Calculated properties

Formula, Case, Method, Remark, "Common logarithm of the forward reaction rate coefficient (per second, from the adsorbed state) at 250 °C"
amorphous SiO₂ with 4.1×10¹⁴ OH/cm², "reaction [C2H3O2]* + Ru(chd)(CO)3 → [C2H3O2]Ru(chd)(CO)2* + CO (Ru(chd)(CO)3 = tricarbonyl(1,3-cyclohexadiene)ruthenium) at a full inhibitor layer of acetic acid (bound by AcOH + OH* → C2H3O2* + H2O; 3.4 per nm²), 1.45 nm² cell, gas at 10 Pa", transition-state theory on rev-vdW-DF2//r2SCAN+rVV10, "not checked against measurements; from a constrained structure, not a true saddle; one patch of a glass that a learned potential made; the slab has a lower form; with estimated vibrations", -2.8